DFT results

compound; case; functional; remark; result
bare Ag(111) substrate; ordered monolayer of the carboxylic acid C12H24O3 (R-COOH → RCOO* + ½ H2, R = 11-hydroxyundecyl); optB88-vdW on rev-vdW-DF2 geometries; this kind of calculation missed its lab check; grafting density giving the lowest per-molecule energy (of 3.97, 4.63 and 5.56) 5.56 molecules/nm²
bare Ti(0001); ordered monolayer of the amine C10H6F17N (R-NH2 → RNH2*, R = 1H,1H,2H,2H-perfluorodecyl); BEEF-vdW on rev-vdW-DF2 geometries; "this kind of calculation missed its lab check; r2SCAN+rVV10's magnetism here may be an artefact; at one density or more, without spin, though the layer may be magnetic"; grafting density giving the lowest per-molecule energy (of 2.25, 2.69 and 3.37) 3.37 molecules/nm²
bare Pt(111) substrate; ordered monolayer of the sulfonic acid C4H10O3S (R-SO3H → RSO3* + ½ H2, R = butyl); BEEF-vdW on rev-vdW-DF2 geometries; "this kind of calculation missed its lab check; at one density or more, includes a rearrangement of the surface"; grafting density giving the lowest per-molecule energy (of 3.75, 4.28 and 5) 4.28 molecules/nm²
pristine (110) surface of rutile SnO2; ordered monolayer of the phosphonic acid C11H25O4P (R-PO(OH)2 → RPO3H* + H*, R = 11-hydroxyundecyl, H* on a surface anion); rev-vdW-DF2; "this kind of calculation missed its lab check; sensitive to the slab's thickness; at one density or more, not every molecule is bonded to the surface; at one density or more, a proton has passed between the heads, so the equation gives their average form; at one density or more, protons moved, so the layer isn't quite the equation's product"; grafting density giving the lowest per-molecule energy (of 2.33, 3.11 and 4.66) 2.33 molecules/nm²